Computed values

HISS+SOC run on Ag2 S3 Te1 (No. 9) finished: calculated minimum vertical band gap = 2.890 eV